Computed values

r²SCAN+U predicts that Mn2F5 (P21) has an atomic volume of 12.4 Å³ per atom.

Experimentally, SrSi2O2N2 (P1) has a band gap of 5.88 eV. hybrid DFT (HSE06) gives SrSi2O2N2 (Cmc21) a calculated lowest direct bandgap of 5.49 eV.

DFT-PBE predicts that PbTeS11 (P1) has a net magnetization of 0.00 μB per atom.

r²SCAN+U gives KCo3O6 (C2) an atomic volume of 13.0 Å³ per atom.